Computed values

crystal  space group  functional  maximum local magnetic moment [μ_B]  magnetisation μ0M [T]  energy change from FM to the most stable non-FM ordering [meV per magnetic atom]
CoB2O4  C2/c, monoclinic  r²SCAN+U  2.62  0.00  -5.5